The (010) surface of Ba5SnS6 (C2/m) (6.6 Å film) was studied in HSE06, where its ionisation energy equals 3.12 eV.

Within HSEsol, the (110) surface of Pb3 S1 Te3 Zn1 (Amm2, #38) (10.3 Å film) is found to have an ionisation energy of 5.12 eV.